formula & system & functional & remark & result \\
\hline
gaseous ReO2(NMe2) & name: (dimethylamido)dioxorhenium & ωB97M-V//ωB97X-D3(BJ) & - & Re 5d component of the MO emptied upon vertical ionization 64 %; Re 6s component of the MO emptied upon vertical ionization 28 %; O 2p component of the MO emptied upon vertical ionization 7 %; RMS radius of the orbital vacated by vertical ionization 1.4 Å \\
a-InGaZnO (In:Ga:Zn = 2:1:2) & O atom (neighbours Ga at 1.86 Å (which has 4 O), Ga at 1.86 Å (3 O), In at 2.18 Å (6 O); 5.42 Å from the defect) at an O vacancy holding one H (charge 0; as H on metal; the missing O was bonded to 2 In and 2 Zn; nearest metals Zn at 1.9 Å, In at 2.1 Å, In at 2.3 Å, Zn at 2.4 Å and Ga at 2.7 Å) & LAK on r2SCAN geometries & a learned potential made the glass; it may ionize in a larger cell; this form is never the stable one in HSE06 & Ns↑ − Ns↓ in the atom's PAW sphere 0.007 electrons; p-electron spin moment of the atom within its PAW sphere 0.061 electrons \\
clean tungsten (110) surface & reaction HfCpCl3 → Hf(C5H5)Cl2* + Cl* (HfCpCl3 = trichloro(cyclopentadienyl)hafnium), supercell area 1.13 nm², p_gas = 10 Pa & transition-state theory on r2SCAN+rVV10 & this method missed its lab check on sticking probabilities; an upper limit; no saddle was found & log10 of the fraction of impinging molecules that react at 250 °C 0.0 \\
reaction Si2* → 2 Si* on Si-terminated C54-TiSi2(111) & - & harmonic transition-state theory on optB88-vdW//rev-vdW-DF2 & the same calculation in rev-vdW-DF2 missed its lab check on barriers; the surface itself rearranges; the saddle has no imaginary mode on a rigid slab & 300 °C reverse rate constant per site at unit coverages, log10(k/s⁻¹) 11.3 \\
anatase-type TiO2 with Te occupying 2 of the Ti sites in 8 formula units & disorder modeled by one quasirandom cell (P-1), optimized at zero stress, ideal anatase cell axes with b ≥ a, monodomain, 0 K, strain held constant & LDA & the same calculation in r2SCAN+rVV10 missed its lab check & lowest principal static dielectric constant 25.1; second-largest principal static dielectric constant 27.3; max. principal static k-value 68.5 \\
single Co atom adsorbed on clean TiN(111) with Ti as the outermost layer & unreacted on the surface & PBEsol & the same calculation in r2SCAN+rVV10 missed its lab check; includes a change of the slab's own moment; the program warned about an electronic state; the slab's magnetism may be an artefact & Eb = E_slab + E_atom − E_slab+atom 5.19 eV \\
H12Si108 model of a-Si:H with 10% H & reaction Si-H + HF → Si-F + H2 of one molecule with one Si-H bond, at one 1.49 Å bond picked for a low transition state, with the attacked Si bonded to H at 1.49, H at 1.49, Si at 2.30 and Si at 2.30 Å, and the leaving H to Si at 1.49 Å, the 2nd of 2 such, at the transition state & r2SCAN+rVV10 & a learned potential made the glass; other bonds change too; the highest of 2 saddles & imaginary frequency ν‡ with the rest of the glass network frozen 509 1/cm; Si···H separation of the attacked centre and the leaving atom 1.66 Å; distance of the molecule's fluorine atom from the attacked silicon atom 2.72 Å; F–H distance (F from the molecule, H the transferred atom) 1.29 Å; separation between the leaving and transferred hydrogen atoms 0.93 Å \\
gaseous CHI2 & name: diiodomethyl radical & ωB97M-V//ωB97X-D3(BJ) & not checked against measurements & vertical ionization energy 7.84 eV; EA_vert 0.98 eV; AEA 1.90 eV; vertical photodetachment energy of the anion 2.79 eV \\
the gas-phase dissociative ionization e⁻ + SnH2Me → SnHMe⁺ (rearranged) + H + 2 e⁻ & - & B2GP-PLYP-D3(BJ)//ωB97X-D3(BJ) & not checked against measurements & thermodynamic threshold energy at 0 K 9.00 eV \\
second intermediate along the pathway by which H2SO4 breaks the Hf–O bond of Hf(OH)3-OHf(OH)3 (a cluster representing HfO2) in water & 3 further explicit waters, etchant at 1 mol/L, its parts already together, a path on which the metal first binds the new group; at this point: with the bond whole and a new group other than water on the metal & B3LYP-D4/C-PCM & - & Hf–O distance to the leaving group 2.351 Å \\
AlCl(H2O)5²⁺ (aq) & octahedral, spin multiplicity 1 & B3LYP-D4/C-PCM with no outer waters & - & d(O–H) of the most positively charged hydrogen 0.973 Å; zero-point energy 337.8 kJ mol⁻¹; coordination number of the Al center 6 \\
wurtzite CoO(0001) with 5.7 bridging OH per nm² (a model of native cobalt oxide) & butanethiol adsorbed, surface cell area 1.40 nm² & transition-state theory on r2SCAN+rVV10 & not checked against measurements; includes a rearrangement of the surface & Arrhenius activation energy of molecular desorption at 250 °C 1.04 eV; base-10 logarithm of the Arrhenius A factor for non-dissociative desorption in s⁻¹ at 250 °C 17.5; common logarithm of k_des in s⁻¹ for the molecularly adsorbed species leaving intact at 150 °C 5.1; common logarithm of k_des in s⁻¹ for the molecularly adsorbed species leaving intact at 250 °C 7.5; common logarithm of k_des in s⁻¹ for the molecularly adsorbed species leaving intact at 350 °C 9.1; common logarithm of k_des in s⁻¹ for the molecularly adsorbed species leaving intact at 450 °C 10.2 \\